DFT results

Calculations on Ag on Zn's site next to Na on Zn's site in wurtzite ZnO [P63mc] (charge -1, spin 1/2, about Cs symmetry, nucleus: O with 3 Zn at 1.94 to 1.95 Å and 1 Ag at 2.26 Å, 2.26 Å from the atom with the most spin, mean of 2 alike) with r2SCAN on HSE06 geometries (remark: sensitive to the k-mesh) yield a net spin on the atom (in its Voronoi cell) of 0.091 electrons.